{"formula": "Σ3 (110) twist grain boundary in fcc Au", "xc": "GGA-PBEsol", "remark": "not checked against measurements", "work of separation of the interface [J m-2]": 2.14}